Calculations on W replacing Mo (W_Mo) (next to 2 Mo, 5 Se and 1 Te) in ordered MoSe1.5Te0.5 in No. 6 (site fraction 1/8) with r²SCAN yield a density of states within about 0.4 eV of the Fermi energy of 0.245 states/eV per atom. Calculations on the neutral H interstitial (H_i) in HfZrTi3N5 in No. 160 (40 atoms/cell) with TM yield a density of states within about 0.4 eV of the Fermi energy of 0.372 states/eV per atom. Calculations on a neutral Co-on-B antisite (Co_B) in Fe7CoB4 in No. 38 (36 atoms/cell) with r²SCAN+rVV10 yield a density of states within about 0.4 eV of the Fermi energy of 0.499 states/eV per atom, a spin polarization near EF of -41.92 %, a total magnetic moment per cell of 55.28 μ_B and a maximum local spin moment of 2.713 μ_B. With PBEsol, we obtain for Ag8Sn3 in No. 12 a density of states within about 0.4 eV of the Fermi energy of 0.306 states/eV per atom. With SOGGA, we obtain for Ge substituting for Si (site 1 of 3) in NbTi5Si6 in Immm (1 in 12) a density of states within about 0.4 eV of the Fermi energy of 0.616 states/eV per atom. Calculations on Sb replacing Pd (Sb_Pd) in B2 PdAl (site fraction 1/16) with r²SCAN yield a density of states within about 0.4 eV of the Fermi energy of 0.270 states/eV per atom. Calculations on the neutral Ga self-interstitial (Ga_i) in Ca2Ir4Ga3Sn in No. 115 (30 atoms/cell) with HSE06 yield a density of states within about 0.4 eV of the Fermi energy of 0.306 states/eV per atom. With r²SCAN, we obtain for Ta substituting for Hf (site 1 of 2) in Hf3ZrC4 in P4/mmm (1 in 12) a density of states within about 0.4 eV of the Fermi energy of 0.135 states/eV per atom. Calculations on C replacing N (C_N) (site 2 of 2) in gamma-Nb4N3 in No. 139 (site fraction 1/15) with r²SCAN yield a density of states within about 0.4 eV of the Fermi energy of 0.394 states/eV per atom. Calculations on a neutral Se-on-Sn antisite (site 2 of 2) in TiSn2PtSe8 in P2/m (24-atom cell) with rev-vdW-DF2 yield a density of states within about 0.4 eV of the Fermi energy of 0.239 states/eV per atom. With WC, we obtain for TaWSi in No. 189 a density of states within about 0.4 eV of the Fermi energy of 0.373 states/eV per atom. Calculations on a neutral Bi vacancy (site 3 of 4) in SrLa2Bi9 in P4/mmm (24-atom cell) with r²SCAN yield a density of states within about 0.4 eV of the Fermi energy of 0.533 states/eV per atom. With r²SCAN-L, we obtain for Sc4PtZn2Ga in No. 166 a density of states within about 0.4 eV of the Fermi energy of 0.581 states/eV per atom. Calculations on a neutral Ti-on-Sc antisite in ScTi2Ir9 in P4/mmm (48-atom cell) with HSEsol yield a density of states within about 0.4 eV of the Fermi energy of 0.645 states/eV per atom. With PBEsol, we obtain for Ba2TiRuO6 in No. 65 a density of states within about 0.4 eV of the Fermi energy of 0.376 states/eV per atom, a spin polarization near EF of -2.39 % and a maximum local spin moment of 0.237 μ_B. With HISS+SOC, we obtain for Fe2P-type Pt2Ge a density of states within about 0.4 eV of the Fermi energy of 0.173 states/eV per atom. Calculations on TaNb3Ru in Cm with HSE06 yield a density of states within about 0.4 eV of the Fermi energy of 0.549 states/eV per atom. Calculations on a neutral missing Au atom (v_Au) (site 3 of 7) in Pd3Au13 in No. 38 (32 atoms/cell) with HISS yield a density of states within about 0.4 eV of the Fermi energy of 0.216 states/eV per atom. Calculations on P replacing Te (P_Te) in Sc3Sb2Te in No. 194 (site fraction 1/6) with mBEEF yield a density of states within about 0.4 eV of the Fermi energy of 0.386 states/eV per atom. With TM, we obtain for ordered WGe0.2Si1.8 in No. 107 a density of states within about 0.4 eV of the Fermi energy of 0.133 states/eV per atom. Calculations on CrMoPt2Ni12 in No. 65 with PBEsol yield a density of states within about 0.4 eV of the Fermi energy of 1.419 states/eV per atom, a spin polarization near EF of 14.65 %, a Hill-averaged shear modulus GH of 99.34 GPa, a Young's modulus E in the Hill approximation of 261.9 GPa, a highest Γ-point phonon frequency of the simulation cell of 279.7 cm⁻¹ and a maximum local spin moment of 1.555 μ_B. With r²SCAN+D4, we obtain for a neutral missing Cu atom (v_Cu) (next to 10 Au and 2 Cu) in Au5Cu3 in No. 65 (32 atoms/cell) a density of states within about 0.4 eV of the Fermi energy of 0.276 states/eV per atom. Calculations on Y3Ga2Sn2 in C2/m with PBEsol yield a density of states within about 0.4 eV of the Fermi energy of 0.590 states/eV per atom, a Hill-averaged shear modulus GH of 39.24 GPa, a Young's modulus E in the Hill approximation of 99.89 GPa, a highest Γ-point phonon frequency of the simulation cell of 252.7 cm⁻¹, a ν (Hill average) of 0.273 and a polycrystalline longitudinal elastic wave velocity vl of 4.437 km/s. Calculations on Ru replacing Fe (Ru_Fe) (next to 4 Cr and 4 Fe) in VCrFe2 in No. 216 (25% Ru-doped) with WC yield a density of states within about 0.4 eV of the Fermi energy of 1.063 states/eV per atom, a spin polarization near EF of 12.42 %, a total magnetic moment per cell of 5.401 μ_B and a maximum local spin moment of 2.047 μ_B. With r²SCAN+rVV10, we obtain for a neutral missing Zr atom (v_Zr) in CrZrCN in No. 160 (28 atoms/cell) (remark: not the ground state) a density of states within about 0.4 eV of the Fermi energy of 0.324 states/eV per atom, a spin polarization near EF of 70.26 %, a total magnetic moment per cell of 16.41 μ_B and a maximum local spin moment of 2.512 μ_B. With HSE06, we obtain for a neutral missing Pt atom (v_Pt) in Sr2PtPd3 in No. 166 (24 atoms/cell) a density of states within about 0.4 eV of the Fermi energy of 0.265 states/eV per atom. Calculations on a neutral Sn-on-Al antisite in Hf5AlSn2 in C2/c (32-atom cell) with r²SCAN yield a density of states within about 0.4 eV of the Fermi energy of 0.720 states/eV per atom. With HSE06, we obtain for La replacing Ba (La_Ba) in Ba2CaReO6 in No. 225 (site fraction 1/8) a density of states within about 0.4 eV of the Fermi energy of 0.329 states/eV per atom. Calculations on D022 Pd3In with BEEF-vdW yield a density of states within about 0.4 eV of the Fermi energy of 0.515 states/eV per atom. With HSE12s, we obtain for TiPtSi2 in No. 31 a density of states within about 0.4 eV of the Fermi energy of 0.338 states/eV per atom. With HSE06, we obtain for Ni4CuRhAl8 in No. 65 a density of states within about 0.4 eV of the Fermi energy of 0.434 states/eV per atom and a Ni2CuAl4–Ni2RhAl4 mixing energy (I4/mmm endmembers as reference) of 15.16 meV atom⁻¹. Calculations on Mg substituting for Ag (site 4 of 5) in Ag5CuAl4 in Pm (1 in 20) with r²SCAN+SOC yield a density of states within about 0.4 eV of the Fermi energy of 0.246 states/eV per atom.